DFT results

When a substitutional Fe impurity at the Te site (site 5 of 5) in In7Te10 [No. 155] (1 out of 20) is calculated with HSE, the calculated largest eigenvalue gap in the neighborhood of the Fermi level is 0.650 eV, the calculated ε(lowest unoccupied) − ε(highest occupied) is 0.650 eV, the total spin magnetic moment of the cell is 2 μ_B and the highest spin magnetic moment among all atomic sites is 3.185 μ_B.
We ran optPBE-vdW on Mg substituting for Sc (site 2 of 2) in Sc2PbZrO6 [R3] (1 in 8) and found that its calculated largest eigenvalue gap in the neighborhood of the Fermi level is 3.303 eV and its calculated ε(lowest unoccupied) − ε(highest occupied) is 0.000 eV.